DFT results

crystal	symmetry	system	functional	result
VCsSe2	C2/c, No. 15	alternating spin-up and spin-down (010) planes	LDA	magnetization M 0.00 μB/atom
SnHg5Se5Te	Pmm2, No. 25	-	HSE06	theoretical band-gap energy 0.00 eV
IrCr2	Cmcm, No. 63	(001) biaxial strain, ε = +3%	mBEEF	theoretical band-gap energy 0.00 eV
Cu5AgNi	R3m, No. 160	-	SevenNet-l3i5 (machine-learned potential)	GH 36.41 GPa; E_Hill 100.2 GPa; single-crystal elastic constant C11 204.1 GPa; single-crystal elastic constant C12 111.1 GPa; single-crystal elastic constant C13 95.53 GPa; single-crystal elastic constant C33 207.2 GPa